Formula; Space group; Case; Theory; Result
FeNiBi2; Cmmm; +2.4% uniaxial strain along [100]; GGA-PBEsol; "near-Fermi-level density of states (DOS, window half-width ≈ 0.4 eV) 0.867 states/eV per atom; spin polarisation in the vicinity of the Fermi level -32.60 %; largest atomic spin magnetic moment 2.397 μ_B; E_strain 3.040 meV per atom; uniaxial tensile stress (negative in compression) 2.057 GPa"
ordered Cd0.375Zn0.625S; P3m1; -; GGA-PBE; conduction-band effective mass 0.16 m_0